Calculated properties

According to HSE06-D3(BJ) on r2SCAN+rVV10 geometries, an antiparallel CdCl2/GaSe heterobilayer with AbbA AcB stacking (CdCl2 on top) (sites lettered from the bottom, anions in capitals, strained to a common lattice) (remark: not checked against measurements) has a change in electrostatic potential from the bottom vacuum to the top vacuum of 26.2 mV. According to optB86b-vdW, a bilayer of PtSSe (S-Pt-Se from the bottom) on GaS midway between AbbA BaC and AbbA CbA stacking (sites lettered from the bottom, anions in capitals, strained to a common lattice) (remark: not checked against measurements) has a change in electrostatic potential from the bottom vacuum to the top vacuum of 561.1 mV. According to rev-vdW-DF2, an AP-stacked heterobilayer of GaSe-structured AlSe over ZrS2 with the AbC AccA stacking sequence (sites lettered from the bottom, anions in capitals, strained to a common lattice) (remark: not checked against measurements) has a change in electrostatic potential from the bottom vacuum to the top vacuum of 96.4 mV, an interlayer shear mode of rigid layers of 17.5 cm⁻¹ and an interlayer breathing mode frequency in the rigid-layer approximation of 36.3 cm⁻¹. According to rev-vdW-DF2, a GaSe-supported HfSSe layer (S-Hf-Se bottom to top) in AbbA CaB registry (sites lettered from the bottom, anions in capitals, strained to a common lattice) (remark: not checked against measurements) has a change in electrostatic potential from the bottom vacuum to the top vacuum of -13.8 mV, an interlayer shear mode of rigid layers of 10.7 cm⁻¹ and an interlayer breathing mode frequency in the rigid-layer approximation of 25.9 cm⁻¹. At the optB86b-vdW level, an antiparallel-stacked MgBr2 bilayer in the AbC AcB configuration (sites lettered from the bottom, anions in capitals) (remark: not checked against measurements) shows a change in electrostatic potential from the bottom vacuum to the top vacuum of -2.2 mV, an interlayer shear mode of rigid layers of 14.7 cm⁻¹, an interlayer breathing mode frequency in the rigid-layer approximation of 31.8 cm⁻¹ and a ⟨φ⟩_top − ⟨φ⟩_bottom (layer averages of the electrostatic potential at the atoms) of -1.9 mV. According to optB86b-vdW, a bilayer of ZrSSe (S-Zr-Se from the bottom) in AbC AcB stacking (sites lettered from the bottom, anions in capitals) (remark: not checked against measurements) has a change in electrostatic potential from the bottom vacuum to the top vacuum of 7.0 mV, an interlayer shear mode of rigid layers of 14.3 cm⁻¹ and an interlayer breathing mode frequency in the rigid-layer approximation of 34.0 cm⁻¹. According to optB86b-vdW, a bilayer of GaSe-type Ga2SSe (Se-Ga-Ga-S from the bottom) on GaS midway between AbbA BccB and AbbA CaaC stacking (sites lettered from the bottom, anions in capitals, strained to a common lattice) (remark: not checked against measurements) has a change in electrostatic potential from the bottom vacuum to the top vacuum of -244.9 mV. At the rev-vdW-DF2 level, a bilayer of SnSSe (S-Sn-Se from the bottom) on GaSe in AbbA BaC stacking (sites lettered from the bottom, anions in capitals, strained to a common lattice) (remark: not checked against measurements) shows a change in electrostatic potential from the bottom vacuum to the top vacuum of 170.2 mV, an interlayer shear mode of rigid layers of 14.9 cm⁻¹ and an interlayer breathing mode frequency in the rigid-layer approximation of 28.0 cm⁻¹. At the HSE06-D3(BJ) on r2SCAN+rVV10 geometries level, a bilayer of BiTeBr (Te-Bi-Br from the bottom) in AbC AbC stacking (sites lettered from the bottom, anions in capitals) (remark: not checked against measurements) shows a change in electrostatic potential from the bottom vacuum to the top vacuum of -1724.5 mV. At the optB86b-vdW level, a bilayer of GaSe-type Ga2SSe (Se-Ga-Ga-S from the bottom) on ZrS2 midway between AbC AbbA and AbC BccB stacking (sites lettered from the bottom, anions in capitals, strained to a common lattice) (remark: not checked against measurements) shows a change in electrostatic potential from the bottom vacuum to the top vacuum of -146.1 mV. At the optB86b-vdW level, a SnSSe (S-Sn-Se from the bottom) on SnSe2 bilayer in AbC CbA stacking (sites lettered from the bottom, anions in capitals, strained to a common lattice) (remark: not checked against measurements) shows a change in electrostatic potential from the bottom vacuum to the top vacuum of 349.3 mV.